Calculated properties

short-circuited TaN(111)/Hf₀.₅Zr₀.₅O₂(001)/TaN(111) capacitor with a polar Pca2_1 film and Ta-terminated electrodes, 8 cation planes thick, ordered alloy, rock-salt TaN strained to fit the film, abrupt single-domain model, polarization counted from cubic fluorite, with 1 O added for each outermost cation at its top interface, at the top electrode by RPBE on r2SCAN+rVV10 geometries (remark: the same calculation in r2SCAN+rVV10 missed its lab check; an electrode reconstructed; includes any change in the interface's bonding) → electron barrier change ΔΦn upon polarization switching (away from the electrode minus toward it) 0.11 eV
a shorted capacitor of wurtzite Zn0.67Mg0.33O (0001) between Al-ended RuAl(001) electrodes, 8 cation planes thick, ordered alloy with zigzag chains of the rarer cation, CsCl-type RuAl strained to fit the film, abrupt single-domain model by PBEsol on r2SCAN+rVV10 geometries (remark: the same calculation in r2SCAN+rVV10 missed its lab check; the electrode is strained by up to 5.9%; sensitive to the k-mesh; carriers spilled into the film in r2SCAN+rVV10, so barriers and fields reflect a pinned band edge, not the interface; includes any change in the interface's bonding) → electron barrier change ΔΦn upon polarization switching (away from the electrode minus toward it) 0.31 eV
short-circuited W(110)/Hf₀.₅Zr₀.₅O₂(001)/W(110) capacitor with a polar Pca2_1 film, 8 cation planes thick, ordered alloy, bcc W strained to fit the film, abrupt single-domain model, polarization counted from cubic fluorite, with Ti in place of the metal of the electrode's first plane at its top interface, at the bottom electrode by spin-polarized r2SCAN+rVV10 on geometries relaxed without spin (remark: the same calculation in r2SCAN+rVV10 missed its lab check; a band edge is near the Fermi level in r2SCAN+rVV10, so carriers may spill into the film; electrons in the film probably pin an interface's barrier; includes any change in the interface's bonding) → electron barrier change ΔΦn upon polarization switching (away from the electrode minus toward it) -0.68 eV
wurtzite AlN(0001) film sandwiched between two Al(111) electrodes under short-circuit boundary conditions, single-domain film of 12 cation layers, abrupt interfaces, fcc-Al coherently strained to the film by LDA on r2SCAN+rVV10 geometries (remark: the same calculation in r2SCAN+rVV10 missed its lab check; an electrode reconstructed; includes any change in the interface's bonding) → electron barrier change ΔΦn upon polarization switching (away from the electrode minus toward it) -0.08 eV